DFT results

crystal, system, theory, remark, result
bismuth cluster of 2 atoms on Ru(0001) precovered with a complete H layer in fcc threefold hollows, "lowest form found, unreacted with the surface", r2SCAN+rVV10, this method missed its lab check, "per-atom atomisation energy of the adsorbed cluster into gas-phase atoms, leaving the clean slab 2.92 eV"
supported Sn_2 cluster on a single layer of MoTe2, "lowest form found, unreacted with the surface", rev-vdW-DF2, the same calculation in r2SCAN+rVV10 missed its lab check; the program warned about an electronic state, "per-atom atomisation energy of the adsorbed cluster into gas-phase atoms, leaving the clean slab 2.04 eV"
Sn_6 on clean β-Si3N4(0001), "lowest form found, unreacted with the surface", rev-vdW-DF2, "the same calculation in r2SCAN+rVV10 missed its lab check; the program warned about an electronic state; the surface is metastable, as it has a lower form", "per-atom atomisation energy of the adsorbed cluster into gas-phase atoms, leaving the clean slab 4.42 eV"
Al_4 cluster on a 1T-SnS2 monolayer, "lowest form found, unreacted with the surface", HSE06+D3(BJ)//r2SCAN+rVV10, the same calculation in r2SCAN+rVV10 missed its lab check; rests on an intact structure that is metastable against reacting with the surface; the flat form isn't level, "per-atom atomisation energy of the adsorbed cluster into gas-phase atoms, leaving the clean slab 3.08 eV; splitting energy into 2-atom + 2-atom adsorbed clusters 2.27 eV"
In_5 on clean C54 TiSi2(001), "lowest form found, unreacted with the surface", r2SCAN+rVV10, "this method missed its lab check; the thin slab distorts; the surface is metastable, as it has a lower form", "per-atom atomisation energy of the adsorbed cluster into gas-phase atoms, leaving the clean slab 2.83 eV"
supported Co_4 cluster on bare GaN(10-10), "lowest form found, unreacted with the surface", HSE06+D3(BJ)//r2SCAN+rVV10, the same calculation in r2SCAN+rVV10 missed its lab check; the flat form isn't level, "per-atom atomisation energy of the adsorbed cluster into gas-phase atoms, leaving the clean slab 2.71 eV; splitting energy into 2-atom + 2-atom adsorbed clusters 1.23 eV"